First-principles data

Formula  Functional  log10 of the hole concentration in cm⁻³  Acceptor transition level relative to the VBM [eV]  Chemical-potential supersaturation [eV]
4H-SiC grown at T = 2100 °C with anion share 1 and doped with Al to 10^20.3 cm^-3  VASP (PBEsol with hybrid band edges)  17.93  0.354  0.0484